DFT results

## rutile TiO2 with 1 Ge for Ti in 8 formula units, stress-free, space group C2/m, the ideal rutile cell's axes a ≤ b, single domain at 0 K and fixed strain
PBEsol results
remark: the same calculation in r2SCAN+rVV10 missed its lab check; undoped rutile TiO2 comes out much too soft
smallest principal value of the zero-frequency dielectric tensor: 97.4
middle principal value of the diagonalised static permittivity tensor: 184
max. principal static k-value: 203